| Compound | Space group | Case | Functional | Remark | Result |
|---|---|---|---|---|---|
| S4 Sc5 Si1 | I4/m | - | LDA | - | density of states within about 0.2 eV of the Fermi energy 0.438 states/eV per atom |
| Ge1 Zr1 | Cmcm | (010) facet, thickness t = 20.1 Å | HSEsol+SOC | - | density of states within about 0.2 eV of the Fermi energy 0.417 states/eV per atom |
| Al2 Sr1 Zn2 | I4/mmm | - | r²SCAN | - | density of states within about 0.2 eV of the Fermi energy 0.337 states/eV per atom |
| α-RhBi2 | - | (001) facet, thickness t = 6.2 Å | PBEsol | - | density of states within about 0.2 eV of the Fermi energy 0.433 states/eV per atom |
| Cu1 Pt2 | P63/mmc | - | PBEsol | - | density of states within about 0.2 eV of the Fermi energy 0.930 states/eV per atom |
| Ta5Ru6Ni | Immm | (001) surface, 6.4 Å film | r²SCAN | doubtful | density of states within about 0.2 eV of the Fermi energy 0.873 states/eV per atom |
| Ge2 Sc1 Y1 | Pmc21 | - | optB86b-vdW | - | density of states within about 0.2 eV of the Fermi energy 0.491 states/eV per atom |
| Ag1 Pd2 Ti2 | P4/mbm | (100) facet, thickness t = 3.7 Å | r²SCAN | - | density of states within about 0.2 eV of the Fermi energy 1.374 states/eV per atom |
| IrPtNi3Al5 | P4mm | - | HSEsol | - | density of states within about 0.2 eV of the Fermi energy 0.272 states/eV per atom |
| Ir1 La1 Zn1 | P-6m2 | (11-20) facet, thickness t = 8.6 Å | HSE06 | - | density of states within about 0.2 eV of the Fermi energy 0.388 states/eV per atom |
| In3 Pt1 Y4 | P4/mmm | (110) facet, thickness t = 12.5 Å | r²SCAN | - | density of states within about 0.2 eV of the Fermi energy 0.633 states/eV per atom |
| Ni1 Ru2 Sc3 Sn3 | - | (10-10) film, thickness t ≈ 13 Å (ordered-cell indices), Hf substitution at the outermost Sc sites | MGGAC | - | density of states within about 0.2 eV of the Fermi energy 0.555 states/eV per atom |
| Ga2 La1 Pd1 Si1 | Imm2 | (010) facet, thickness t = 12.6 Å | PBEsol | - | density of states within about 0.2 eV of the Fermi energy 0.423 states/eV per atom |
| Au6CuSn12 | R-3 | (10-11) surface, 7.7 Å film | r2SCAN+rVV10 | - | density of states within about 0.2 eV of the Fermi energy 0.389 states/eV per atom |
| Zr2ZnAl | I4/mmm | (100) surface, 6.4 Å film | r2SCAN+SOC | - | density of states within about 0.2 eV of the Fermi energy 0.954 states/eV per atom |
| WNiSi | Pnma | (001) surface, 13.9 Å film | r²SCAN | - | density of states within about 0.2 eV of the Fermi energy 0.555 states/eV per atom |
| CrB-type VB | - | (100) facet, thickness t = 7.5 Å | HSE06 | - | density of states within about 0.2 eV of the Fermi energy 0.429 states/eV per atom |
| Fe1 Ir2 Rh1 | Pmm2 | (110) facet, thickness t = 4.3 Å | r²SCAN | not the ground state | density of states within about 0.2 eV of the Fermi energy 1.143 states/eV per atom; spin polarization near the Fermi level 4.39 %; largest single-site spin moment (m_max) 3.241 μB |
| Ag3 Au2 Pd2 | C2/m | (100) facet, thickness t = 8.8 Å | r2SCAN+SOC | - | density of states within about 0.2 eV of the Fermi energy 0.266 states/eV per atom |
| Ti2RuSi2 | P4/mbm | - | HSE06 | - | density of states within about 0.2 eV of the Fermi energy 0.375 states/eV per atom |
| Au1 Cu5 | Cmmm | (010) facet, thickness t = 11.0 Å | mBEEF | doubtful | density of states within about 0.2 eV of the Fermi energy 0.270 states/eV per atom |
| Ta2CrS5Se | Cm | sheet, 1 layer | HSE06+D3(BJ) | - | density of states within about 0.2 eV of the Fermi energy 0.230 states/eV per atom; spin polarization near the Fermi level -100 %; largest single-site spin moment (m_max) 2.635 μB |
| S3 Se1 Ta1 W1 | Cm | sheet, 1-layer-thick film | rVV10 | - | density of states within about 0.2 eV of the Fermi energy 0.522 states/eV per atom |
| Ta4Ru5Zn | P4/mmm | (110) surface, 4.5 Å film | HSE06 | doubtful | density of states within about 0.2 eV of the Fermi energy 0.536 states/eV per atom |